| Crystal | Space group | System | Theory | Remark | Result |
|---|---|---|---|---|---|
| Cs₄PdPtNi₂H₁₂ | No. 12 | - | r2SCAN | - | formation energy -0.26 eV per atom |
| CuTaVO₆ | No. 1 | - | SCAN0 | not the ground state | net magnetic moment 0.11 μB per atom |
| In₃GaSe₂S₂ | No. 156 | point defect V_{In}[0] (site 5 of 6), 48-atom cell | HSE06+D3(BJ) | - | calculated gap between filled and empty levels 0.000 eV |
| Ru₅Rh₄Pt | No. 6 | point defect Ru_{Rh}[0] (next to 2 Pt, 4 Rh and 6 Ru), 40-atom cell | PBEsol | - | density of states within about 0.4 eV of the Fermi level 1.128 states/eV per atom |